TaRh3 (P63/mmc); TM; density of states within about 0.2 eV of the Fermi level: 0.662 states/eV per atom
Ni2CuAl(100) slab (I4/mmm), slab thickness = 9.3 Å; PBEsol; density of states within about 0.2 eV of the Fermi level: 0.436 states/eV per atom
Ti3GeC (Cmcm), (110) surface, 12.1 Å film; HSEsol; density of states within about 0.2 eV of the Fermi level: 0.493 states/eV per atom
Cu2NiAsS4 (I-42m); HISS; density of states within about 0.2 eV of the Fermi level: 0.306 states/eV per atom